Simulation summary

Task: estimate the optB88-vdW result for W<sub>5</sub>Se<sub>2</sub> (I4/mmm).
Answer: enthalpy of formation 0.08 eV atom⁻¹

Q: What does r2SCAN give for Li<sub>3</sub>MgCd<sub>4</sub> (P-4m2)?
A: The enthalpy of formation is -0.25 eV atom⁻¹.

Task: estimate the PBEsol result for TaAg2Al5 (I4/mmm).
Answer: enthalpy of formation -0.15 eV atom⁻¹

Task: estimate the mBEEF result for Al<sub>4</sub>NP<sub>2</sub>As (Pmm2).
Answer: enthalpy of formation -0.77 eV atom⁻¹

Task: estimate the r2SCAN result for AgZr<sub>3</sub>C<sub>2</sub> (P6<sub>3</sub>/mmc).
Answer: enthalpy of formation -0.74 eV atom⁻¹

Task: estimate the r2SCAN result for Mn<sub>2</sub>Ge (P-62m) (remark: doubtful: it includes the strain energy of another functional's geometry).
Answer: enthalpy of formation -0.16 eV atom⁻¹

Task: estimate the PBEsol result for BaSi4O9 (C2).
Answer: enthalpy of formation -2.90 eV atom⁻¹

Q: What does OFR2 give for CaGaSn (P6<sub>3</sub>/mmc)?
A: The enthalpy of formation is -0.56 eV atom⁻¹.

Q: What does MS1 give for Ca4ZnSn2 (R-3m) (remark: doubtful: it includes the strain energy of another functional's geometry)?
A: The enthalpy of formation is -0.54 eV atom⁻¹.

Task: estimate the r2SCAN result for CaWAs<sub>3</sub> (C2/m).
Answer: enthalpy of formation -0.21 eV atom⁻¹

Task: estimate the RPA@r2SCAN result for YIn<sub>2</sub>AlN<sub>4</sub> (P4/mmm).
Answer: enthalpy of formation -0.54 eV atom⁻¹

Q: What does LDA give for InGaB<sub>2</sub>N<sub>4</sub> (I-42m)?
A: The enthalpy of formation is -0.51 eV atom⁻¹.